r2SCAN meta-GGA predicts that intermetallic Ba12MgAu5 in Immm, no. 71 has a sizes of spin moments (with spin-orbit coupling, Mg) of 0.23 μB and a net spin moment (with spin-orbit coupling) of 1.49 μB per formula unit.
r2SCAN meta-GGA gives intermetallic URhIn5 in P4/mmm, no. 123 a sizes of spin moments (with spin-orbit coupling, U) of 2.45 μB.
r2SCAN+rVV10 predicts that Yb(NO3)3 in P21/c has a sizes of spin moments (with spin-orbit coupling, Yb) of 0.82 μB.
r2SCAN meta-GGA predicts that intermetallic LaTa2Co9 in R-3m, no. 166 has a sizes of spin moments (with spin-orbit coupling, La) of 0.19 μB and a sizes of spin moments (with spin-orbit coupling, Ta) of 0.17 μB.
r2SCAN+U+rVV10 gives CsHgNiCl6 (cesium mercury nickel chloride) in C2, no. 5 a sizes of spin moments (with spin-orbit coupling, Ni) of 1.63 μB.
r2SCAN+U gives LiW6CCl18 in P1, no. 1 a sizes of spin moments (with spin-orbit coupling, C) of 0.16 μB.
r2SCAN meta-GGA gives Ti6VTe2 in P-62m a sizes of spin moments (with spin-orbit coupling, V) of 0.83 μB and a net spin moment (with spin-orbit coupling) of 3.03 μB per formula unit.
r2SCAN meta-GGA gives intermetallic PdPt in Pmmn, no. 59 a sizes of spin moments (with spin-orbit coupling, Pd) of 0.00 μB, a sizes of spin moments (with spin-orbit coupling, Pt) of 0.00 μB and a net spin moment (with spin-orbit coupling) of 0.00 μB per formula unit.
r2SCAN+rVV10 gives UTeBr3 in P2/c, no. 13 a sizes of spin moments (with spin-orbit coupling, U) of 1.89 μB and a net spin moment (with spin-orbit coupling) of 1.91 μB per formula unit.
r2SCAN meta-GGA gives BaCrTeO6 in C2 a sizes of spin moments (with spin-orbit coupling, Cr) of 1.64 μB.
r2SCAN meta-GGA gives Ra2AcIrO6 (radium actinium iridium oxide) in C2/m, no. 12 a sizes of spin moments (with spin-orbit coupling, Ir) of 0.79 μB and a net spin moment (with spin-orbit coupling) of 1.78 μB per formula unit.
r2SCAN+rVV10 predicts that BaPbMnSe3 (barium lead manganese selenide) in Cmcm, no. 63 has a sizes of spin moments (with spin-orbit coupling, Mn) of 4.20 μB.
r2SCAN+U gives Li2NpF8 (lithium neptunium fluoride) in I4/mmm, no. 139 a sizes of spin moments (with spin-orbit coupling, Np) of 0.86 μB and a net spin moment (with spin-orbit coupling) of 0.91 μB per formula unit.
r2SCAN meta-GGA predicts that LaCoSb3 (lanthanum cobalt antimonide) in Pbcm, no. 57 has a sizes of spin moments (with spin-orbit coupling, Co) of 0.79 μB and a net spin moment (with spin-orbit coupling) of 0.66 μB per formula unit.
r2SCAN meta-GGA gives Hf4MnSb2 (hafnium manganese antimonide) in I4/mcm, no. 140 a sizes of spin moments (with spin-orbit coupling, Hf) of 0.16 μB and a sizes of spin moments (with spin-orbit coupling, Mn) of 2.11 μB.
r2SCAN meta-GGA gives HfMnB4 (hafnium manganese boride) in P6/mmm, no. 191 a sizes of spin moments (with spin-orbit coupling, Mn) of 2.87 μB.
r2SCAN meta-GGA predicts that intermetallic CrCoIr2 in Pmmn, no. 59 has a sizes of spin moments (with spin-orbit coupling, Cr) of 2.18 μB, a sizes of spin moments (with spin-orbit coupling, Co) of 2.02 μB, a sizes of spin moments (with spin-orbit coupling, Ir) of 0.49 μB and a net spin moment (with spin-orbit coupling) of 0.62 μB per formula unit.
r2SCAN+rVV10 predicts that BiIn2Te4 (bismuth indium telluride) in I4/m, no. 87 has a sizes of spin moments (with spin-orbit coupling, Bi) of 0.39 μB.
r2SCAN meta-GGA gives RbNa2HgF8 in P-1 a sizes of spin moments (with spin-orbit coupling, Hg) of 0.59 μB.
r2SCAN meta-GGA predicts that intermetallic Hf4TiRh3 in Pmmm, no. 47 has a sizes of spin moments (with spin-orbit coupling, Ti) of 1.42 μB.
r2SCAN meta-GGA gives KLi6PtO6 (potassium lithium platinum oxide) in R-3m, no. 166 a sizes of spin moments (with spin-orbit coupling, Pt) of 0.21 μB and a net spin moment (with spin-orbit coupling) of 0.55 μB per formula unit.
r2SCAN+rVV10 gives RbGdTe4 in P4/nbm a sizes of spin moments (with spin-orbit coupling, Gd) of 7.04 μB.
r2SCAN meta-GGA gives intermetallic Hf2Ti3Bi in Fmmm, no. 69 a sizes of spin moments (with spin-orbit coupling, Ti) of 0.58 μB.
r2SCAN+U+rVV10 gives KTlCuBr4 (potassium thallium copper bromide) in P-1, no. 2 a sizes of spin moments (with spin-orbit coupling, Cu) of 0.42 μB.
r2SCAN meta-GGA gives SrPuRuO6 (strontium plutonium ruthenium oxide) in P-31c, no. 163 a sizes of spin moments (with spin-orbit coupling, Pu) of 2.50 μB, a sizes of spin moments (with spin-orbit coupling, Ru) of 1.49 μB and a sizes of spin moments (with spin-orbit coupling, O) of 0.13 μB.
r2SCAN meta-GGA predicts that Fe5RhPt4 in Pmmm has a sizes of spin moments (with spin-orbit coupling, Fe) of 3.33 μB.
r2SCAN meta-GGA gives Cm2MoN4 in Fddd, no. 70 a sizes of spin moments (with spin-orbit coupling, Cm) of 6.19 μB.
r2SCAN+U predicts that Bi2MnSbO8 in Cmmm, no. 65 has a sizes of spin moments (with spin-orbit coupling, Mn) of 3.57 μB.
r2SCAN+U predicts that Na5U2Cl12 in P-1 has a sizes of spin moments (with spin-orbit coupling, U) of 2.18 μB and a net spin moment (with spin-orbit coupling) of 4.77 μB per formula unit.
r2SCAN+U+rVV10 gives CsTlFeBr4 (cesium thallium iron bromide) in P21/m, no. 11 a sizes of spin moments (with spin-orbit coupling, Fe) of 3.52 μB.
r2SCAN+rVV10 predicts that Rb2ReBr5F in I4mm has a sizes of spin moments (with spin-orbit coupling, Re) of 1.30 μB.
r2SCAN+U gives UPu2F8 (uranium plutonium fluoride) in C2/m, no. 12 a sizes of spin moments (with spin-orbit coupling, U) of 2.38 μB and a sizes of spin moments (with spin-orbit coupling, Pu) of 4.60 μB.